RbKAuP [Amm2], neutral K interstitial, 32-atom cell by DFT-r2SCAN => maximum host-atom displacement Δr_max 1.444 angstrom
CoRuY2 [Fm-3m, no. 225] by DFT-PBEsol => lowest zone-centre optic mode frequency (negative when imaginary) 142.3 cm^-1
Sn3TeSe8 [R-3m, no. 166], two-dimensional structure, 2 layers by DFT (LDA) => E_vac − E_CBM 5.72 eV
(100)-oriented ZnInScSe3 surface [P2_1/m, no. 11], 14.6 Å film by WC => E_vac − E_CBM 3.89 eV
IrNb3 [Pm-3n, no. 223], Au incorporated on the Nb sublattice (Au_Nb), 1 in 24 by r²SCAN+SOC (remark: doubtful: it includes the strain energy of another functional's geometry) => substitutional energy 0.99 eV
Heusler InPd2Gd, Hf incorporated on the Gd sublattice (Hf_Gd), 1 in 8 by DFT-PBEsol => lattice constant a 6.708 angstrom, mean dopant-site bond length (CN = 8) 2.749 angstrom, relative variation of the volume per atom -0.982 %
(010)-oriented Sn3CuAu surface [P-1, no. 2], 13.8 Å film by DFT-HSE06 => electron work function 4.30 eV
AgLa3Mg2 [P4/mmm, no. 123] by v2-sregTM => DOS within ~0.4 eV of E_F 1.070 states/eV per atom
Ti2PbCaO6 [Amm2, no. 38], neutral O vacancy (V_O) (site 3 of 4), 30-atom cell, from the pure elements by r²SCAN+rVV10 => formation energy E_f 5.71 eV
Ca3STe2 [P-3m1], (11-20) surface, 4.3 Å film by DFT-HSE06 => theoretical smallest valence-to-conduction band gap at the same k-point 3.107 eV
(100)-oriented Zn2CdPbSe4 surface [I-4, no. 82], 9.2 Å film by vdW-DF2 => theoretical electronic band gap 1.91 eV
PdLaGeN [P4/nmm, no. 129] by vdW-DF-cx => DOS within ~0.2 eV of E_F 0.403 states/eV per atom
HgCdBeS3 [P3m1, no. 156] by r²SCAN+SOC => theoretical maximum gap around the Fermi energy 1.216 eV, theoretical HOMO-LUMO gap 1.216 eV
ZnCo2Y6 [Immm, no. 71], Fe incorporated on the Co sublattice (Fe_Co) (9-fold site), 1 in 8 by MACE-MPA-0 (machine-learned potential) => substitutional energy 0.55 eV
(100)-oriented MoTi surface [Pmmn, no. 59], 6.6 Å film by DFT-HSE06 => DOS within ~0.2 eV of E_F 0.970 states/eV per atom
(11-20)-oriented NiCo2Ir surface [P-6m2, no. 187], 6.5 Å film by DFT-HSE06 (remark: doubtful: it includes the strain energy of another functional's geometry) => surface energy σ 1.94 J/m2
SnTi2ZrZn2O10 [Cm, no. 8] by DFT-r2SCAN => formation enthalpy -2.63 eV/atom
(110)-oriented Ag3Ti2 surface [P4/nmm, no. 129], 7.1 Å film by DFT-r2SCAN => surface energy σ 1.39 J/m2
ordered LaNi2Sb0.5As1.5 [P-4m2, no. 115], Ga incorporated on the Sb sublattice (Ga_Sb), 1 in 4 by DFT-HSE06 => DOS within ~0.4 eV of E_F 0.397 states/eV per atom
Al3RhRu3Ti [P4mm, no. 99], Mn incorporated on the Ti sublattice (Mn_Ti), 1 in 4 by DFT-HSE06 (remark: doubtful) => substitutional energy 1.86 eV
tetrapotassium divanadate [C2/m, no. 12] by DFT-HSE06 => theoretical maximum gap around the Fermi energy 5.202 eV, theoretical HOMO-LUMO gap 5.202 eV
Ag7Pt3, thin film exposing the (110) face, about 9 Å thick ({111} on the underlying cubic axes) by BEEF-vdW => DOS within ~0.2 eV of E_F 0.501 states/eV per atom
Ag3Pt [Pm-3m, no. 221] by optB88-vdW => DOS within ~0.4 eV of E_F 0.324 states/eV per atom
(110)-oriented ordered CdSe0.5Te0.5 surface [Pmc2_1, no. 26], 11.5 Å film by DFT-PBEsol => surface energy σ 0.27 J/m2
Mo2NbSSe5 [Cm, no. 8] by BEEF-vdW => DOS within ~0.2 eV of E_F 0.382 states/eV per atom
alpha-nickel(II) molybdate by r²SCAN+rVV10 => formation enthalpy -1.88 eV/atom [expt.: formation enthalpy = -251.3 kcal/mol (298 K)]
MgZnO2 [P3m1], neutral Zn vacancy, 36-atom cell, from the pure elements by DFT-PBEsol => formation energy E_f 5.77 eV
GaIr6Ru [P4/mmm, no. 123] by DFT-HSE06 => DOS within ~0.4 eV of E_F 0.446 states/eV per atom
Zr3AuC [Cmcm] by DFT-PBEsol => DOS within ~0.2 eV of E_F 0.595 states/eV per atom, Hill-averaged shear modulus G_H 72.43 GPa, Young's modulus E in the Hill approximation 187.9 GPa, Poisson's ratio ν_H in the Hill approximation 0.297, polycrystalline longitudinal elastic wave velocity v_l 5.250 km s⁻¹, transverse sound velocity v_t of the polycrystalline aggregate 2.821 km s⁻¹
Ba2In2Bi2P [C2/m], (010) surface, 8.6 Å film by DFT-PBEsol => DOS within ~0.2 eV of E_F 0.147 states/eV per atom
(010)-oriented ordered In0.2Ga0.8As surface [Cm, no. 8], 4.1 Å film by BEEF-vdW (remark: doubtful: it includes the strain energy of another functional's geometry) => surface energy σ 0.45 J/m2
silicon dioxide [Ibam, no. 72], Fe incorporated on the Si sublattice (Fe_Si) (site 2 of 2), 1 in 12 by DFT-HSE06 => theoretical maximum gap around the Fermi energy 2.267 eV, theoretical HOMO-LUMO gap 1.642 eV, total spin magnetic moment of the cell 4 μB, maximum site-projected spin moment 3.283 μB [expt.: undoped SiO2 (phase not stated): band gap = 9.0 eV (300 K)]